Within r²SCAN, CaSr<sub>2</sub>H<sub>6</sub> (P-62m, hexagonal) is found to have a volume of 13.6 Å³ per atom. Within r²SCAN+rVV10, Co<sub>3</sub>NiS<sub>4</sub> (P-3m1, trigonal) is found to have a volume of 13.7 Å³ per atom. AlRh<sub>2</sub>Mn<sub>4</sub>Ge(001) (I4mm, tetragonal) was studied in r²SCAN, where its surface energy equals 1.32 J/m². Within a learned potential, Reuss's bound at 300 K, on a structure that the potential relaxed and DFT didn't, Re3Tc5OsGe (Pm) is found to have a Reuss bulk modulus at 300 K by a learned potential of 318.0 GPa. Within r²SCAN+rVV10, wurtz-stannite CdAg<sub>2</sub>SiS<sub>4</sub> is found to have a formation energy of -0.56 eV per atom. MgAl3GeN5 (P21) was studied in r²SCAN, where its energy above competing phases equals 22 meV/atom. Within r²SCAN, Ca<sub>7</sub>B<sub>2</sub> (R-3, rhombohedral) (remark: the magnetic order is undecided) is found to have a net magnetic moment of 0.13 μB per atom. Within PBEsol+DMFT at 600 K with a fixed double counting, paramagnetic, Ga<sub>4</sub>Ru<sub>6</sub>Mn<sub>2</sub>Mo<sub>3</sub>Sc (R-3m, rhombohedral) (double counting: fixed, bands: pbesol, kelvin: 600) is found to have a paramagnet's gap by DMFT of 0.0 eV, a mass enhancement by DMFT of 2.10, an electronic heat capacity coefficient γ by DMFT, per formula unit of 56.8 mJ/(mol K²), a paramagnet's largest lasting local moment along one axis by DMFT of 1.35 μB and a largest instantaneous local moment along one axis by DMFT of 2.38 μB.